Computed values

orthorhombic Sr<sub>2</sub>BiNbO<sub>6</sub> (space group Pmm2), under 8 GPa pressure by DFT-PBEsol -> longest center-to-vertex distance in the Sr coordination polyhedron 2.504 Å, volume strain ε<sub>V</sub> -11.01 %
orthorhombic Cu<sub>2</sub>MnSn (space group Cmcm), (100) in-plane biaxial strain of -1.5% by DFT-r2SCAN -> longest center-to-vertex distance in the Cu coordination polyhedron 3.075 Å, strain perpendicular to the (100) plane 1.455 %
tetragonal CaCdMo<sub>2</sub>O<sub>8</sub> (space group I-4), (100) in-plane biaxial strain of +1% by DFT-PBEsol -> strain energy 0.889 meV/atom, average in-plane stress (tensile positive) 1.319 GPa
trigonal zirconium disulfide (space group P-3m1) by optB88-vdW -> lowest ω<sub>opt</sub>(Γ) (< 0 if imaginary) 145.5 cm-1
SnSiO4 (space group C2) by DFT-PBE -> volume per atom 19 Å^3/atom
monoclinic In<sub>4</sub>PAs<sub>2</sub>Sb (space group Pm) by PET-MAD-S 1.6 (machine-learned potential) -> VRH shear modulus G 23.48 GPa, VRH-averaged elastic modulus E 61.50 GPa, Poisson's ratio (Hill) 0.310, H<sub>V</sub> (empirical estimate) 3.545 GPa, longitudinal wave speed c<sub>L</sub> in a polycrystal 3.970 km/s, isotropic aggregate V<sub>S</sub> 2.084 km/s
monoclinic ordered Ge<sub>0.75</sub>Si<sub>0.25</sub>O<sub>2</sub> (space group P2/m), (100) in-plane biaxial strain of +1% by HSE06@PBE -> theoretical band-gap energy 4.1 eV
monoclinic Si<sub>2</sub>CO<sub>6</sub> (space group C2) by PBE0@PBE -> theoretical lowest direct bandgap 9.196 eV
rhombohedral ordered CdS<sub>0.5</sub>Se<sub>0.5</sub> (space group R-3m) by PET-OMat-S (machine-learned potential) -> volume per atom 22 Å^3/atom
tetragonal CoCuAl<sub>2</sub> (space group P4/mmm) by MACE-MPA-0 (machine-learned potential) -> incompressibility 157 GPa
AlGaNAs (space group P-6m2) by DFT-PBEsol -> theoretical band-gap energy 0.0 eV
α-tin by DFT-PBEsol -> Poisson's ratio (Hill) 0.276, H<sub>V</sub> (empirical estimate) 3.379 GPa, longitudinal wave speed c<sub>L</sub> in a polycrystal 3.569 km/s, isotropic aggregate V<sub>S</sub> 1.984 km/s, Debye temperature (elastic) 201.8 K; vs observed: Debye temperature 210 K (gray); Sn (I41/amd): Poisson's ratio 0.34 (polycrystal, rolled), Knoop hardness 6.8 kgf/mm² (10 g load, mechanically polished), transverse speed of sound 1.67 km/s (298 K); Sn (phase not stated): longitudinal speed of sound 3.32 km/s (plate (bulk) velocity)
rhombohedral LiScTe<sub>2</sub> (space group R-3m) by PW91 (remark: doubtful: it includes the strain energy of another functional's geometry) -> enthalpy of formation -1.2 eV/atom
monoclinic CrMoB<sub>8</sub> (space group C2/m) by PET-OMat-S (machine-learned potential) -> VRH shear modulus G 229.4 GPa, VRH-averaged elastic modulus E 530.0 GPa, Poisson's ratio (Hill) 0.155, longitudinal wave speed c<sub>L</sub> in a polycrystal 10.76 km/s, isotropic aggregate V<sub>S</sub> 6.876 km/s, Debye temperature (elastic) 1124 K
ZrTaTe4 (space group P-3m1) by DFT (LDA) -> density of states within about 0.2 eV of the Fermi energy 0.542 states/eV per atom
monoclinic PtCuAl<sub>5</sub> (space group Cm) by SevenNet-l3i5 (machine-learned potential) -> enthalpy of formation -0.4 eV/atom